Q: What does ωB97M-V//ωB97X-D3(BJ) give for the gas-phase dissociation InMe3(PMe3)⁻ (in loosely held pieces) → InMe2(PMe3)⁻ + CH3 (remark: not checked against measurements; the ion is at best metastable; a dipole-bound anion wouldn't show in this basis)?
A: The ΔE_diss(0 K) is 1.76 eV.

Q: What does ωB97M-V//ωB97X-D3(BJ) give for the breakup of the free SiF2(OSiH3)⁻ ion into separated SiF2 and SiH3O⁻ fragments (remark: not checked against measurements)?
A: The ΔE_diss(0 K) is 2.62 eV.

Q: What does ωB97M-V//ωB97X-D3(BJ) give for the gas-phase dissociation VO(OiPr)2⁺ → V(OiPr)2⁺ + O (remark: not checked against measurements)?
A: The ΔE_diss(0 K) is 4.70 eV.

Task: estimate the ωB97M-V//ωB97X-D3(BJ) result for the gas-phase dissociation SeH(OMe)⁺ → Se(OMe)⁺ + H (remark: not checked against measurements).
Answer: ΔE_diss(0 K) 2.98 eV

Q: What does ωB97M-V//ωB97X-D3(BJ) give for the gas-phase dissociation SF4Br⁺ (in loosely held pieces) → SF4 + Br⁺ (remark: not checked against measurements)?
A: The ΔE_diss(0 K) is 2.42 eV.

Q: What does ωB97M-V//ωB97X-D3(BJ) give for the unimolecular decomposition SiHBrI⁻ → H + SiBrI⁻ in vacuum (remark: not checked against measurements)?
A: The ΔE_diss(0 K) is 3.18 eV.

Task: estimate the ωB97M-V//ωB97X-D3(BJ) result for the gas-phase dissociation ZnMe(NEt2)⁻ → ZnMe⁻ + NEt2 (remark: not checked against measurements; the ion is at best metastable).
Answer: ΔE_diss(0 K) 1.79 eV

Task: estimate the ωB97M-V//ωB97X-D3(BJ) result for the gas-phase reaction SbI3⁻ → SbI2 + I⁻ (remark: not checked against measurements).
Answer: ΔE_diss(0 K) 1.26 eV

Task: estimate the ωB97M-V//ωB97X-D3(BJ) result for the gas-phase dissociation LaCl3(NHMe2)⁻ → LaCl2(NHMe2) + Cl⁻ (remark: not checked against measurements).
Answer: ΔE_diss(0 K) 2.71 eV

Q: What does ωB97M-V//ωB97X-D3(BJ) give for the gas-phase dissociation MoCl5(NHMe2)⁺ → MoCl5⁺ + HNMe2 (remark: not checked against measurements; far from the other functionals; a ground state's spin is unsure)?
A: The ΔE_diss(0 K) is 1.76 eV.

Task: estimate the ωB97M-V//ωB97X-D3(BJ) result for the gas-phase dissociation GeH(vinyl)⁻ → GeH⁻ + C2H3 (remark: not checked against measurements).
Answer: ΔE_diss(0 K) 3.01 eV

Q: What does ωB97M-V//ωB97X-D3(BJ) give for the gas-phase dissociation WF5(OEt)⁻ → WF4(OEt)⁻ + F (remark: not checked against measurements)?
A: The ΔE_diss(0 K) is 5.63 eV.

Task: estimate the ωB97M-V//ωB97X-D3(BJ) result for the gas-phase dissociation Mo(cod)(CO)3⁺ → Mo(CO)3⁺ + cod (cod: 1,5-cyclooctadiene) (remark: not checked against measurements; far from the other functionals).
Answer: ΔE_diss(0 K) 3.43 eV

Task: estimate the ωB97M-V//ωB97X-D3(BJ) result for the gas-phase dissociation C2F5I⁺ → CF2ICF2⁺ + F (parent molecule: pentafluoroiodoethane) (remark: not checked against measurements).
Answer: ΔE_diss(0 K) 3.60 eV

Task: estimate the ωB97M-V//ωB97X-D3(BJ) result for the gas-phase dissociation TiCp(OH)2⁻ → Ti(OH)2 + Cp⁻ (remark: not checked against measurements; a ground state's spin is unsure).
Answer: ΔE_diss(0 K) 2.23 eV

Q: What does ωB97M-V//ωB97X-D3(BJ) give for the gas-phase dissociation SiF2(SH)⁺ → SiF2 + SH⁺ (remark: not checked against measurements)?
A: The ΔE_diss(0 K) is 4.19 eV.